Computed values

scalar-relativistic r²SCAN gives an isolated system of one neutral fluorine atom and one neutral antimony atom (lowest-energy state found, ratio of the interatomic potential to the unscreened nuclear repulsion) (remark: not checked against measurements) a screening function (0.5 Å apart) of 0.0692, a screening function (0.6 Å apart) of 0.0466, a screening function (0.7 Å apart) of 0.0324, a screening function (0.8 Å apart) of 0.0232, a screening function (0.9 Å apart) of 0.0167 and a screening function (1 Å apart) of 0.0113.

ωB97M-V//ωB97X-D3(BJ) predicts that the protolytic elimination of HBr from SiBr4 + HCl to form SiBr3Cl in the gas phase has a reaction enthalpy at 298 K of -6.5 kJ/mol, a Gibbs energy of reaction at 100 °C and 1 bar of -11.7 kJ/mol, a Gibbs energy of reaction at 200 °C and 1 bar of -13.3 kJ/mol, a Gibbs energy of reaction at 300 °C and 1 bar of -14.9 kJ/mol and a Gibbs energy of reaction at 400 °C and 1 bar of -16.5 kJ/mol.